First-principles data

HgCd4S5 (I-4), temperature: 600, bands: hse06, doping: 21 by Boltzmann transport at a constant relaxation time (r2SCAN's bands fitted to HSE06's, with spin-orbit coupling) → (S²σ)_max for hole doping (CRTA, τ = 10 fs, T = 600 K) 42.6 μW/(cm K²), best-axis power factor S²σ at optimal hole doping at 600 K for a relaxation time of 10 fs 43.0 μW/(cm K²), peak σS² along the most favourable axis relative to σS² along the least favourable axis at equal p-type doping (600 K) 1.0